First-principles data

Hf2N4RuSi in No. 47; DFT (PBE); formation energy -0.78 eV/atom